nitrogen dangling bond with two Si neighbours and one Ga neighbour plus an added H atom, near the interface of Si₃N₄ grown on the polar faces of Al₀.₂₅Ga₀.₇₅N, d = 1.4 Å into a-Si₃N₄ from the metal-polar (0001) Al₀.₂₅Ga₀.₇₅N interface (#1); HSE06 (remark: one site in one model; a lower structure may be missing; the defect moves or rebonds away from this site; not checked against measurements); binding energy (positive if bound) relative to interstitial H 5.7 Å into the amorphous Si3N4 (Fermi level at the CBM of Al0.25Ga0.75N): -1.32 eV